Computed values

crystal & symmetry & system & method & volume [Å^3/atom] \\
\hline
BiCuAgPd & P3m1 & - & DFT (PBEsol) & 18 \\
Ga$_2$NP & R3m & under an applied pressure of 3 GPa & DFT (PBE) & 16 \\